Within r2SCAN ΔSCF, a Mo atom (bonded to 1 H at 1.84 Å and 10 Mo at 2.63 to 3.17 Å; bonded to the added H; 2.0 Å into the electrode from the electrode's outer plane) at interstitial H (3.3 Å into the electrode from the electrode's outer plane) in a stack of Mo(110)/m-HfO2(010)/Mo(110) stack with 5.6 extra O atoms per nm² (remark: atoms' shifts narrowly missed their lab check; one small model of the interface) is found to have a core-level Mo 3d5/2 binding energy (from the Fermi level, calibrated to one measured line) of 228.10 eV and a core-level Mo 3d binding-energy shift (relative to the mean line inside the electrode without the defect) of -0.03 eV.

Si2Cl6* → 2 SiCl3* over Ta-covered, Si-terminated TaSi2(10-12) at an Ta density of 17.7 nm⁻² (simulation cell of 1.53 nm² in the surface plane) was studied in r2SCAN+rVV10//rev-vdW-DF2 (remark: the same calculation in rev-vdW-DF2 missed its lab check on clean surfaces' barriers; the layer has a lower arrangement that the search missed; only an estimate, as no saddle converged; a reactant or product has no intact minimum; it binds differently on the clean surface), where its energy of the transition state less that on the clean surface, both relative to the gas equals -1.98 eV.

Within r2SCAN meta-GGA, the (111) strontium titanium oxide surface (Pm-3m) (cubic perovskite structure, 15.8 Å slab, with a stepped cut in a cell of 5.52 × 9.57 Å, for the outermost O atom) (remark: in r2SCAN the structure is unstable, or nearly so, even before it's strained; may depend on the slab's thickness) is found to have a Bader charge of -1.16 e and a shortest O-Ti distance of 1.716 Å.

Cd on Al's site in wurtzite AlN (P63mc) (charge 0, spin 1/2, about C3v symmetry, nucleus: Cd with 4 N at 2.12 to 2.26 Å, part of the defect, 2.26 Å from the atom with the most spin) was studied in HSE06 hybrid DFT (remark: the isotropic part lacks core polarization), where its principal ¹¹¹Cd hyperfine value (smallest in size) equals 317 MHz, its principal ¹¹¹Cd hyperfine value (middle in size) equals 488 MHz and its principal ¹¹¹Cd hyperfine value (largest in size) equals 488 MHz.

3C-SiC (F-43m) with Ti on 6.25% of the C sites (3.0×10²¹ cm⁻³) (periodic array of neutral dopants, at the undoped r2SCAN lattice, site symmetry 3m, no spin-orbit coupling) was studied in TASK on r2SCAN geometries (remark: not checked against measurements; the valence band edge is ill-defined), where its mean energy of the Ti d level in the conduction band (above the valence band edge) equals 4.26 eV, its bottom of the Ti d level in the conduction band (above the valence band edge) equals 2.63 eV, its top of the Ti d level in the conduction band (above the valence band edge) equals 7.64 eV, its filling of the Ti d level in the conduction band equals 0.0 % and its share on Ti of the Ti d level in the conduction band equals 41 %.

Within r2SCAN+rVV10, one Ar atom in amorphous phase of Y2Si2O7 (at one cell's bottleneck, in a ring of 3 Y, 2 Si and 5 O atoms, centred 1.37 Å from the nearest atom of the undisturbed glass, closest contact Ar to O 2.49 Å, at the transition state) (remark: a learned potential made the glass; bonds of the glass change) is found to have a Bader charge of Ar of -0.02 e, a largest displacement of an atom of the glass of 1.25 Å and a strain energy of the glass of 2.34 eV.

A knocked-on indium atom in indium(III) phosphide (F-43m) (primary knock-on atom with 4 bonds to P, initial velocity along [0.27 -0.77 1], 48° from head-on with a bonded neighbor, aimed 1.0 Å wide of the In atom 4.0 Å ahead, 144-atom system at 0 K) was studied in r2SCAN molecular dynamics (remark: not checked against measurements; from the kinematics of one head-on collision with a free atom), where its minimum Xe ion energy to give the threshold recoil (for any lasting damage) equals 15.1 eV and its minimum electron energy to give the threshold recoil (for any lasting damage) equals 520 keV.

Within RPBE//r2SCAN+rVV10, the removal of one surface atom as GeBr(g) on Ge(111), with one H on each top Ge atom, after replacing 2.4 H per nm² by Br (1.25 nm² cell) (remark: not checked against measurements; an upper bound) is found to have a removal energy (at the easiest site found, with any ligands taken from the surface) of 3.46 eV.

The reaction Si-O + CH3OH → Si-OCH3 + H-O of one molecule with one Si-O bond in amorphous phase of Si2N2O (scission of one 1.63 Å bond chosen for its low-lying transition state, with 3 O and 1 N around the attacked silicon and 2 Si subtending 122° at the leaving oxygen) was studied in r2SCAN on r2SCAN+rVV10 geometries (remark: barely checked against measurements; a learned potential made the glass; probably about 0.2 eV too low, to judge by coupled cluster on molecules; the attacked bond doesn't fully break), where its transition-state energy (relative to the free gas and the empty glass) equals 0.39 eV and its activation barrier (from the molecule's lowest state beside the bond) equals 0.58 eV.

Within r2SCAN+rVV10, a slab model of the orthorhombic Pca21 ZrO2 (010) surface (free-standing, 6 cation layers) (Ps ∥ c, 2×1 cell, bare, 1 substitutional Ge on the Zr site per 54 Å² cell, dopants in the subsurface (second) cation layer) (remark: not checked against measurements; the k-mesh can miss a band edge) is found to have an ionisation energy (face near the dopants) of 7.72 eV, an ionisation energy (far face) of 8.00 eV, an electron affinity (face near the dopants) of 3.80 eV, an electron affinity (far face) of 4.08 eV and a theoretical band gap (counting any surface states) of 3.9 eV.

Pb on Bi's site in rhombohedral Bi2Se3 (R-3m) (with the pure elements as reservoirs) was studied in r2SCAN+rVV10 with HSE06 band edges (remark: not checked against measurements), where its formation energy with Fermi level in mid gap equals -0.03 eV and its most stable charge with Fermi level in mid gap equals -1 e.

Within HSE06-D3(BJ)//r2SCAN+rVV10, the reaction B(C2H5)2* → BH(C2H5)* + C2H4(g) (β-hydride elimination; the group's β H atom goes to the B atom that bore the alkyl) at the two atoms of one dimer (Ge-B(C2H5)2 and Ge-H) on otherwise H-covered Si(001)-2×1, with its top layer of Ge (periodic cell with a 2.36 nm² cross section) (remark: not checked against measurements) is found to have a reaction energy (to the separated products) of 1.79 eV.

Mg_4 on clean rutile TiO2(110) (most favorable adsorption geometry found, cluster unreacted with the surface) was studied in rev-vdW-DF2 (remark: the same calculation in r2SCAN+rVV10 missed its lab check; the program warned about an electronic state; depends on the slab's thickness), where its energy to detach one atom as an isolated adatom equals -0.46 eV.

Within r2SCAN+rVV10//rev-vdW-DF2, Ni(CH3CH(CH3)NCHCHNC(CH3)CH3)(iPr-dad) adsorbed on Ni/Si-terminated NiSi(111) precovered with 13.0 Si per nm² (1.54 nm² cell, iPr-dad: 1,4-diisopropyl-1,4-diazabutadiene) (remark: the same calculation in rev-vdW-DF2 missed its lab check on clean surfaces; the surface itself rearranges; the search may have missed a lower arrangement of the layer; the clean surface was searched harder than the layer) is found to have a change in adsorption energy from the clean surface (positive if weaker) of 1.67 eV.

Within LDA on r2SCAN+rVV10 geometries, (111)-oriented polar orthorhombic Hf0.5Zr0.5O2 (space group Pca2_1) between short-circuited (0001)-oriented ruthenium electrodes (6 cation planes, ordered alloy film, hcp Ru strained in-plane to the film, monodomain with abrupt interfaces, P from cubic fluorite, top electrode's first atomic layer swapped entirely for W, down-polarized (away from the top interface)) (remark: not checked against measurements) is found to have a shift of the top interface's electron barrier from the unmodified interface's of -0.24 eV.

A Co-on-Ga substitution in indium gallium zinc oxide (P2/m) (Ga and Zn ordered in rows, charge -1, spin 3/2, about Cs symmetry, nucleus: O with 1 Co at 2.02 Å and 3 In at 2.16 to 2.19 Å, 2.02 Å from the atom with the most spin) was studied in r2SCAN on HSE06 geometries (remark: in a test radical the isotropic part was over 25% off the all-electron value), where its isotropic ¹⁷O hyperfine coupling a equals -16.6 MHz and its axial ¹⁷O hyperfine coupling b (A∥ = a + 2b) equals -2.27 MHz.

Within harmonic transition-state theory on optB88-vdW//rev-vdW-DF2, SiCl2CH3* → SiClCH3* + Cl* on the Sc/Si-terminated ScSi(010) surface (lattice constants c < a < b) (remark: the same calculation in rev-vdW-DF2 missed its lab check on barriers; no saddle was found on the path; a reactant or product has no intact minimum; further bonds break past the saddle) is found to have a log10 of the forward rate constant in s⁻¹ (200 °C) of 12.9, a log10 of the forward rate constant in s⁻¹ (300 °C) of 13.0 and a log10 of the forward rate constant in s⁻¹ (400 °C) of 13.1.

the prereaction complex for the ligand exchange RhCl3(g) + SiH3N(CH3)2(g) → Rh(N(CH3)2)Cl2(g) + SiH3Cl(g) (spin singlet) was studied in ωB97M-V//ωB97X-D3(BJ) (remark: not checked against measurements; a ground state's spin is unsure), where its enthalpy at 298 K relative to the separated reactants equals -179.0 kJ/mol.

The reaction O-AlMeCl* + H2O → O-AlMe(OH)* + HCl (co-reactant's ligand exchange; following O-H* + AlMe2Cl → O-AlMeCl* + CH4; the grafted Al is bonded to one O and one OH of the surface) on α-cristobalite SiO2(101) with 4.9 single silanols per nm² (1.63 nm² cell) was studied in r2SCAN+rVV10 (remark: not checked against measurements), where its reaction energy (from the separated reactants to the separated products) equals 0.14 eV, its reaction energy (from the separated reactants to the adsorbed products, before desorption) equals -0.16 eV and its desorption energy of the gaseous product equals 0.30 eV.

The band of the rock of CH3 bonded to C (mixed with the twist of CH2 bonded to C and S; the higher in wavenumber of 2 such; one mode per cell) at the reacting site after the step EtSH → SEt* + H* (EtSH dissociates at a bond to H) on pristine Ru(0001) (lateral cell size 1.0 nm²) was studied in r2SCAN+rVV10 (remark: not checked against measurements; the product may have lower forms), where its infrared intensity (per cell, field normal to the surface) equals 0.3 km/mol.

the first transition state in the aqueous cleavage of the Si-Si bond of SiH(SiH3)2-SiH3 (a cluster model of silicon) by OH⁻ (2 further explicit waters, etchant at 1 mol/L, associative path; at this point: Si-O forms) was studied in ωB97M-V/SMD//B3LYP-D4, where its Si-Si Wiberg bond order (bond to the leaving group) equals 0.98, its intrinsic atomic orbital charge on the central Si equals 0.14 e, its intrinsic atomic orbital charge on the leaving Si equals 0.40 e and its Si-O Wiberg bond order (forming bond) equals 0.18.

Interstitial Zn in zinc-blende GaSb (F-43m) (neutral) was studied in r2SCAN + T-matrix and Boltzmann transport (remark: this method missed its lab check), where its threshold defect concentration (lowering the lattice thermal conductivity at 300 K by 10%) equals 3.4e+18 cm⁻³ and its threshold defect concentration (lowering the lattice thermal conductivity at 300 K by 50%) equals 7.4e+19 cm⁻³.

Fe 5-atom cluster supported on TiN(111) with a complete F layer occupying the next layer of N sites (no chemical reaction with the support) was studied in r2SCAN+rVV10 (remark: this method missed its lab check; a larger cell may hold a lower, longer shape; rests on an intact structure that is metastable against reacting with the surface; an idealized termination), where its energy of the heaped or upright form less the flat-lying form equals -1.02 eV.

An As-on-Zn substitution in zinc telluride (defect charge +1, concentration 1e20 cm⁻³, carrier-phonon scattering not included) was studied in r2SCAN + T-matrix and Boltzmann transport (remark: this method missed its lab check on dopants that give free carriers; the defect's scattering is probably a little low), where its lattice thermal conductivity at 300 K (free paths limited by boundaries to 20 nm) equals 2.39 W/(m K), its lattice thermal conductivity at 300 K (free paths limited by boundaries to 100 nm) equals 4.36 W/(m K) and its lattice thermal conductivity at 300 K (free paths limited by boundaries to 1000 nm) equals 6.90 W/(m K).

Within HSE06 hybrid DFT, a Hf-on-Ge substitution neighboring a missing Ge atom in alpha-quartz germanium oxide (charge -1, spin 1/2, about C1 symmetry, nucleus: Ge with 4 O at 1.70 to 1.78 Å, 4.01 Å from the atom with the most spin) (remark: the isotropic part lacks core polarization) is found to have a principal ⁷³Ge hyperfine value (smallest in size) of -0.48 MHz, a principal ⁷³Ge hyperfine value (middle in size) of -0.51 MHz and a principal ⁷³Ge hyperfine value (largest in size) of -0.96 MHz.

Within r2SCAN meta-GGA, an O atom (bonded to 2 In and 2 Ga; 3.34 Å from the defect) at an O vacancy with one H 3.6 Å away (charge -1; as H on metal; the missing O was bonded to 3 In and 1 Ga; the metals nearest to the vacant site are Zn at 1.5 Å, Ga at 1.6 Å, In at 2.5 Å, Zn at 2.8 Å and Zn at 3.5 Å) in amorphous In-Ga-Zn-O (In:Ga:Zn = 3:1:2) (remark: not checked against measurements; a learned potential made the glass; it may ionize in a larger cell; metals trap two of the electrons, and in HSE06 such forms are almost never as stable as charge +1; without the cell's charged background, about 0.2 eV higher per unit of positive charge; with the core hole its sign may differ) is found to have an initial-state O 1s binding-energy shift (relative to its element's mean in the defect-free film) of -0.13 eV and an initial-state O 1s binding-energy shift (relative to the same atom without the defect) of -0.23 eV.

the balanced reaction W(CH3)6(g) + 6 H2O(g) ⟶ W(s) + 15 H2(g) + 6 CO(g) was studied in r2SCAN+rVV10//rev-vdW-DF2 (remark: this method missed its lab check, putting depositions too far uphill), where its electronic reaction energy equals 10.92 eV, its reaction free energy with each gas at 1 bar (200 °C) equals -0.27 eV, its reaction free energy with each gas at 1 bar (300 °C) equals -2.00 eV and its reaction free energy with each gas at 1 bar (400 °C) equals -3.75 eV.

An In atom (bonded to 5 O; to 6 O without the defect; 2.60 Å from the defect) at an O vacancy (charge +2; the missing O was bonded to 1 In and 2 Ga; nearest metals Ga at 2.6 Å, In at 2.6 Å, Ga at 2.8 Å, Ga at 3.0 Å and Ga at 3.2 Å) in amorphous In-Ga-Zn-O (In:Ga:Zn = 1:4:1) was studied in HSE06 on r2SCAN geometries (remark: such values missed their lab check, which had only other elements; a learned potential made the glass; the sign means little, as η is near 1), where its quadrupole coupling C_Q of ¹¹⁵In equals 267 MHz.

Within PBEsol ΔSCF on r2SCAN+rVV10 geometries, an F atom (bonded to Al of the surface; one of 2 alike) of reacted hexafluorobutadiene (split into 2 × F (on Al) and C4F4 (on Al)) on bare Al(111) surface (surface coverage 0.91 nm⁻²) (remark: its lab check passed, but had no case like this; other products may be lower) is found to have a core-level F 1s binding energy (from the Fermi level, calibrated to one measured line) of 683.73 eV.

Within DFT-LDA, Hf0.5Zr0.5O2, polar orthorhombic phase (Pca21) (biaxially strained (-2%) (011) film, single Hf16Zr16O64 SQS, coherent polarization reversal through the tetragonal structure) (remark: the same calculation in r2SCAN+rVV10 missed its lab check; real films switch at far lower fields) is found to have an intrinsic coercive field from the path's steepest slope (forward) of 13.0 MV/cm and an intrinsic coercive field from the path's steepest slope (backward) of 13.8 MV/cm.

V_O defect in the interface region of Si4O5N2 on Si(001) (1.9 Å into the amorphous Si4O5N2 from interface 1, total charge 0, reaction: Si-Si + HF → Si-F + H-Si) was studied in r2SCAN meta-GGA (remark: one path at one site in one model; only H's modes are counted; not checked against measurements), where its zero-point correction to the forward barrier (with hydrogen) equals -0.103 eV, its zero-point correction to the forward barrier (with deuterium) equals -0.073 eV, its zero-point correction to the reverse barrier (with hydrogen) equals -0.113 eV, its zero-point correction to the reverse barrier (with deuterium) equals -0.080 eV, its zero-point correction to the reaction energy (with hydrogen) equals 0.010 eV and its zero-point correction to the reaction energy (with deuterium) equals 0.007 eV.

Within ωB97M-V//ωB97X-D3(BJ), an intermediate of the gas-phase ligand exchange Ta((CH3)3CN)(N(CH3)2)3 + Al(CH3)2Cl → Ta((CH3)3CN)(N(CH3)2)2Cl + Al(N(CH3)2)(CH3)2 (on the singlet surface, new bonds made with the old ones still present) (remark: not checked against measurements) is found to have an enthalpy at 298 K relative to the separated reactants of -146.3 kJ/mol.